Formula & Space group & Case & Method & Remark & Result \\
\hline
the gas-phase dissociative ionization e⁻ + Y(NH2)(OEt)2 → Y(NH2)(OEt)⁺ + OEt + 2 e⁻ & - & - & r2SCAN-D4//ωB97X-D3(BJ) & not checked against measurements; a structure keeps a stray imaginary mode & thermochemical threshold energy at 0 K 9.91 eV \\
o-hafnium dioxide & No. 29 & Sr$_{\mathrm{Hf}}$, total spin moment of 1 μB in the -1 charge state and 0 μB in the -2 charge state & DD-r2SCAN & one charge is never the lowest (negative U) & mass-weighted displacement ΔQ between the charge states (-1/-2) 3.38 amu^½ Å; largest displacement of an atom between the charge states (-1/-2) 0.25 Å \\